DFT results

When the (110) surface of ZrNb8 (I4/mmm, tetragonal) is calculated with DFT-r2SCAN, the surface energy γ is 2.0 J/m^2.
When the (010) surface of CsRbZrTe3 (P21/c, monoclinic) is calculated with DFT-r2SCAN, the surface energy γ is 0.2 J/m^2.